Computed values

Calculations on Cs2OsCl2F4 (Fmmm) with r²SCAN+rVV10 yield a number of 5p electrons per cesium atom in filled states of 6.0, a centroid of the occupied Cs 5p PDOS (E_VBM = 0) of -7.94 eV, a number of 5d electrons per osmium atom in filled states of 5.6, a centroid of the occupied Os 5d PDOS (E_VBM = 0) of -3.84 eV, a number of 3p electrons per chlorine atom in filled states of 5.5 and a centroid of the occupied Cl 3p PDOS (E_VBM = 0) of -3.48 eV. Calculations on kanonaite (MnAlSiO5) with r²SCAN+U yield a number of 3d electrons per manganese atom in filled states of 4.9, a centroid of the occupied Mn 3d PDOS (E_VBM = 0) of -3.43 eV, a number of 3p electrons per aluminum atom in filled states of 0.7, a centroid of the occupied Al 3p PDOS (E_VBM = 0) of -4.77 eV, a number of 3p electrons per silicon atom in filled states of 0.9 and a centroid of the occupied Si 3p PDOS (E_VBM = 0) of -5.27 eV. With DFT-r2SCAN, we obtain for LaAg4Ga8 (I4/mmm) a number of 5d electrons per lanthanum atom in filled states of 2.3, a La 5d-band center vs. EF (occupied states) of -2.52 eV, a number of 4f electrons per lanthanum atom in filled states of 0.2, a La 4f-band center vs. EF (occupied states) of -1.53 eV, a number of 4d electrons per silver atom in filled states of 9.7 and an Ag 4d-band center vs. EF (occupied states) of -5.66 eV. Calculations on rhombohedral Ta2Ru3Sn2 (R3m, rhombohedral) with DFT-r2SCAN yield a number of 5d electrons per tantalum atom in filled states of 3.7, a centroid of the occupied Ta 5d PDOS (E_VBM = 0) of -2.83 eV, a number of 4d electrons per ruthenium atom in filled states of 7.5, a centroid of the occupied Ru 4d PDOS (E_VBM = 0) of -2.75 eV, a number of 5s electrons per tin atom in filled states of 1.3 and a centroid of the occupied Sn 5s PDOS (E_VBM = 0) of -8.51 eV. Calculations on tetragonal Pd2Cu3Ag (P4/mmm, tetragonal) with DFT-r2SCAN yield a number of 4d electrons per palladium atom in filled states of 9.5, a Pd 4d-band center vs. EF (occupied states) of -2.72 eV, a number of 3d electrons per copper atom in filled states of 9.8, a Cu 3d-band center vs. EF (occupied states) of -2.24 eV, a number of 4d electrons per silver atom in filled states of 9.8 and an Ag 4d-band center vs. EF (occupied states) of -5.10 eV. Calculations on Cs3KHg2Cl8 (P-3m1) with r²SCAN+rVV10 yield a number of 5p electrons per cesium atom in filled states of 6.0, a centroid of the occupied Cs 5p PDOS (E_VBM = 0) of -6.36 eV, a number of 3p electrons per potassium atom in filled states of 6.0, a centroid of the occupied K 3p PDOS (E_VBM = 0) of -11.19 eV, a number of 5d electrons per mercury atom in filled states of 10 and a centroid of the occupied Hg 5d PDOS (E_VBM = 0) of -4.99 eV. With r²SCAN+U, we obtain for monoclinic CuNiV4O12 (C2, monoclinic) a number of 2p electrons per oxygen atom in filled states of 4.8 and a centroid of the occupied O 2p PDOS (E_VBM = 0) of -2.57 eV. Calculations on tetragonal ScMgZrCu (P4mm, tetragonal) with DFT-r2SCAN yield a number of 3d electrons per scandium atom in filled states of 1.9, a Sc 3d-band center vs. EF (occupied states) of -1.22 eV, a number of 4d electrons per zirconium atom in filled states of 3.3, a Zr 4d-band center vs. EF (occupied states) of -0.95 eV, a number of 3d electrons per copper atom in filled states of 9.8 and a Cu 3d-band center vs. EF (occupied states) of -3.10 eV.